{"compound": "InGaZnO₄ (amorphous, low density, 5.53 g/cm³)", "system": "Ga atom (bonded to 4 O; 3.66 Å from the defect) (the lower in coupling of 2 such) at an O vacancy with one H 4.3 Å away (charge +1; as H on metal; the missing O was bonded to 3 Ga and 1 Zn; the metals nearest to the vacant site are Ga at 2.1 Å, Zn at 2.2 Å, Ga at 2.4 Å, Ga at 2.5 Å and Ga at 3.1 Å)", "method": "r2SCAN meta-GGA", "remark": "such values missed their lab check; a learned potential made the glass; the structure isn't a minimum in HSE06", "⁷¹Ga NMR quadrupolar coupling parameter C_Q [MHz]": -27.3, "η (EFG)": 0.32}
{"compound": "a-In–Ga–Zn–O with cation ratio In:Ga:Zn = 2:3:1", "system": "Ga atom (bonded to 4 O; to 5 O without the defect; 2.57 Å from the defect) at interstitial H (charge +1; as a hydroxyl; nearest metals Ga at 2.6 Å, Zn at 2.6 Å, In at 2.7 Å, In at 2.7 Å and In at 2.7 Å)", "method": "r2SCAN meta-GGA", "remark": "such values missed their lab check; a learned potential made the glass; the structure isn't a minimum in HSE06; includes a lasting rearrangement of the glass", "⁷¹Ga NMR quadrupolar coupling parameter C_Q [MHz]": 31.9, "η (EFG)": 0.19}
{"compound": "a-In–Ga–Zn–O with cation ratio In:Ga:Zn = 3:1:2", "system": "Ga atom (with a share of the trapped electrons; neighbours O at 1.90, 1.94 and 1.95 Å; nearest metal Zn at 2.49 Å; 1.61 Å from the defect) at an O vacancy with one H 3.6 Å away (charge -1; as H on metal; the missing O was bonded to 3 In and 1 Ga; the metals nearest to the vacant site are Zn at 1.5 Å, Ga at 1.6 Å, In at 2.5 Å, Zn at 2.8 Å and Zn at 3.5 Å)", "method": "LAK on r2SCAN geometries", "remark": "such values missed their lab check; a learned potential made the glass; it may ionize in a larger cell; metals trap two of the electrons, and in HSE06 such forms are almost never as stable as charge +1", "⁷¹Ga NMR quadrupolar coupling parameter C_Q [MHz]": -19.1, "η (EFG)": 0.39}
{"compound": "Ga₂O₃ in the amorphous phase", "system": "Ga atom (bonded to 4 O at 1.83 to 1.91 Å) (the higher in coupling of 2 such), quenched structure 5, no defects", "method": "LAK on r2SCAN geometries", "remark": "such values missed their lab check; a learned potential made the glass", "⁷¹Ga NMR quadrupolar coupling parameter C_Q [MHz]": 15.3}
{"compound": "a-In-Ga-O (cation ratio In:Ga = 1:2)", "system": "Ga atom (bonded to 4 O at 1.79 to 1.92 Å), quenched structure 5, no defects", "method": "LAK on r2SCAN geometries", "remark": "such values missed their lab check; a learned potential made the glass", "⁷¹Ga NMR quadrupolar coupling parameter C_Q [MHz]": 21.3}
{"compound": "a-In–Ga–Zn–O with cation ratio In:Ga:Zn = 1:2:1", "system": "Ga atom (bonded to 4 O; 3.21 Å from the defect) at an O vacancy holding two H (charge +2; as one H on metal and a hydroxyl; the missing O was bonded to 2 In, 1 Ga and 1 Zn; nearest metals Zn at 2.0 Å, In at 2.2 Å, In at 2.3 Å, Ga at 2.5 Å and In at 3.4 Å)", "method": "HSE06 on r2SCAN geometries", "remark": "such values missed their lab check; a learned potential made the glass", "⁷¹Ga NMR quadrupolar coupling parameter C_Q [MHz]": 14.3}
{"compound": "a-Ga-Zn-O (cation ratio Ga:Zn = 1:1)", "system": "Ga atom (bonded to 4 O; 3.57 Å from the defect) at an O vacancy holding one H (charge +1; as H on metal; the missing O was bonded to 2 Ga and 1 Zn; nearest metals Ga at 1.8 Å, Ga at 2.7 Å, Zn at 3.0 Å, Zn at 3.5 Å and Ga at 3.6 Å)", "method": "HSE06 on r2SCAN geometries", "remark": "such values missed their lab check; a learned potential made the glass", "⁷¹Ga NMR quadrupolar coupling parameter C_Q [MHz]": 13.9}
{"compound": "amorphous Ga-Zn oxide (Ga:Zn = 5:1)", "system": "Ga atom (bonded to 5 O at 1.82 to 2.20 Å), defect-free, quenched sample 4", "method": "r2SCAN with semicore states", "remark": "such values missed their lab check; a learned potential made the glass", "⁷¹Ga NMR quadrupolar coupling parameter C_Q [MHz]": 25.8}
{"compound": "a-In–Ga–Zn–O with cation ratio In:Ga:Zn = 2:1:2", "system": "Ga atom (bonded to 5 O; 3.15 Å from the defect) at interstitial H (charge -1; as a hydroxyl; nearest metals Zn at 2.4 Å, In at 2.5 Å, Zn at 2.6 Å, Zn at 3.0 Å and In at 3.0 Å)", "method": "HSE06 on r2SCAN geometries", "remark": "such values missed their lab check; a learned potential made the glass; it may ionize in a larger cell; metals trap two of the electrons, and in HSE06 such forms are almost never as stable as charge +1; includes a lasting rearrangement of the glass", "⁷¹Ga NMR quadrupolar coupling parameter C_Q [MHz]": -10.4}
{"compound": "a-In–Ga–Zn–O with cation ratio In:Ga:Zn = 1:3:2", "system": "Ga atom (bonded to 5 O; to 4 O without the defect; 3.24 Å from the defect) at an O vacancy (charge 0; the missing O was bonded to 2 In, 1 Ga and 1 Zn; nearest metals In at 1.8 Å, Zn at 1.9 Å, In at 2.3 Å, Zn at 3.2 Å and Ga at 3.2 Å)", "method": "LAK on r2SCAN geometries", "remark": "such values missed their lab check; a learned potential made the glass; includes a lasting rearrangement of the glass", "⁷¹Ga NMR quadrupolar coupling parameter C_Q [MHz]": 36.9}
{"compound": "a-In–Ga–Zn–O with cation ratio In:Ga:Zn = 1:4:1", "system": "Ga atom (bonded to 4 O; 2.84 Å from the defect) at interstitial H (charge -1; as H on metal; nearest metals Ga at 1.6 Å, Zn at 1.8 Å, Ga at 2.8 Å, Ga at 2.9 Å and Ga at 3.0 Å)", "method": "r2SCAN meta-GGA", "remark": "such values missed their lab check; a learned potential made the glass; usually not the lowest form at this charge", "⁷¹Ga NMR quadrupolar coupling parameter C_Q [MHz]": -22.7, "η (EFG)": 0.87}
{"compound": "a-Ga-Zn-O (cation ratio Ga:Zn = 1:2)", "system": "Ga atom (bonded to 4 O; 3.77 Å from the defect) at interstitial H (charge +1; as a hydroxyl; nearest metals Zn at 2.4 Å, Zn at 2.5 Å, Zn at 2.6 Å, Zn at 3.2 Å and Zn at 3.2 Å)", "method": "LAK on r2SCAN geometries", "remark": "such values missed their lab check; a learned potential made the glass", "⁷¹Ga NMR quadrupolar coupling parameter C_Q [MHz]": -12.7}
{"compound": "amorphous Ga-Zn oxide (Ga:Zn = 2:1)", "system": "Ga atom (neighbours O at 1.88, 1.89, 1.91 and 2.34 Å; H at 1.58 Å; nearest metal Zn at 2.75 Å; 1.58 Å from the defect) at interstitial H (charge -1; as H on metal; nearest metals Ga at 1.6 Å, Zn at 1.9 Å, Ga at 3.0 Å, Ga at 3.3 Å and Ga at 3.6 Å)", "method": "r2SCAN meta-GGA", "remark": "such values missed their lab check; a learned potential made the glass; usually not the lowest form at this charge; includes a lasting rearrangement of the glass", "⁷¹Ga NMR quadrupolar coupling parameter C_Q [MHz]": -15.9, "η (EFG)": 0.71}
{"compound": "a-In-Ga-O (cation ratio In:Ga = 1:1)", "system": "Ga atom (bonded to 4 O; 3.42 Å from the defect) at an O vacancy (charge +2; the missing O was bonded to 1 In and 2 Ga; nearest metals Ga at 1.8 Å, Ga at 2.3 Å, In at 2.5 Å, In at 3.1 Å and In at 3.4 Å)", "method": "LAK on r2SCAN geometries", "remark": "such values missed their lab check; a learned potential made the glass", "⁷¹Ga NMR quadrupolar coupling parameter C_Q [MHz]": 16.2}
{"compound": "amorphous Ga-Zn oxide (Ga:Zn = 1:5)", "system": "Ga atom (bonded to 4 O; 2.66 Å from the defect) at an O vacancy holding two H (charge 0; as two H on metals; the missing O was bonded to 1 Ga and 3 Zn; nearest metals Zn at 1.6 Å, Ga at 2.0 Å, Zn at 2.2 Å, Zn at 2.3 Å and Ga at 3.3 Å)", "method": "LAK on r2SCAN geometries", "remark": "such values missed their lab check; a learned potential made the glass", "⁷¹Ga NMR quadrupolar coupling parameter C_Q [MHz]": 14.7}
{"compound": "a-In–Ga–Zn–O with cation ratio In:Ga:Zn = 3:2:1", "system": "Ga atom (bonded to 4 O; 3.46 Å from the defect) at an O vacancy holding two H (charge 0; as two H on metals; the missing O was bonded to 3 In and 1 Ga; nearest metals In at 2.1 Å, Ga at 2.2 Å, In at 2.4 Å, In at 2.4 Å and Ga at 3.7 Å)", "method": "r2SCAN meta-GGA", "remark": "such values missed their lab check; a learned potential made the glass", "⁷¹Ga NMR quadrupolar coupling parameter C_Q [MHz]": -11.4, "η (EFG)": 0.58}